Task: estimate the r2SCAN+rVV10 result for a Si atom (in F3Si; bonded to 3 F, and to O of the surface) of reacted SiF4 (split into F3Si (on O) and F (on In)) on bare bixbyite In2O3(111) (coverage 0.56 per nm²) (remark: other products may be lower).
Answer: bond length Si-F 1.57 Å, bond length Si-O (to the surface) 1.61 Å and height above the adsorbate-free surface's top heavy atom 1.8 Å